At the DFT (PBEsol) level, the Cd2Zn2S3Te(11-20) surface (P3m1, trigonal) (d_slab = 4.0 Å) shows a valence band maximum below the vacuum level of 6.03 eV.
According to CHGNet 0.3.0 (machine-learned potential), the (100) surface of W2MoSi6 (C2/m) (7.8 Å film) has a surface energy γ of 0.62 J/m2.
At the DFT (PBEsol) level, a neutral vacant Si site in tr3-calcium disilicide (48-atom supercell, Si-rich conditions) shows a formation energy of 2.55 eV.
According to DFT (PBEsol), neutral Al on the Ru site in RuCuAl4 (R-3m, rhombohedral) (24-atom supercell) has a mean outward displacement of first-shell atoms from the defect site of 0.136 Å and a maximum host-atom displacement Δr_max of 0.146 Å.
At the revPBE level, the B2 HfRu(110) surface (Pm-3m, cubic) (d_slab = 11.4 Å) shows an average DOS within approximately ±0.2 eV of the Fermi level of 0.583 states/eV per atom.
At the rev-vdW-DF2 level, a Cr substitutional on Mo (site 3 of 3) in Mo3VS7Se (P3m1, trigonal) (16.7% Cr-doped) shows a unit-cell edge length a of 3.168 Å, a unit cell dimension c of 24.48 Å, an average distance from the dopant site to its 6 nearest neighbors of 2.324 Å and an atomic volume change ΔΩ/Ω0 of -1.328 %.
According to SCAN, a neutral vacant Se site (next to 3 Ge and 3 Se) in GeSb2Se4 (R-3m, rhombohedral) (28-atom supercell, elemental reference states) (remark: doubtful: it includes the strain energy of another functional's geometry) has a formation energy of 0.00 eV.
At the r2SCAN meta-GGA level, a neutral interstitial B atom in Na2Au2PbGe (Cm, monoclinic) (24-atom supercell, elemental reference states) (remark: doubtful: it includes the strain energy of another functional's geometry) shows a formation energy of 1.81 eV.